[r2SCAN] H impurity at the bcc-W Σ13(510)[001] STGB, most stable site, one solute atom per 0.77 nm²: shortest H-W distance from the solute = 1.94 Å, Bader charge of the H solute = -0.47 e, Voronoi volume of the H solute = 11.4 Å³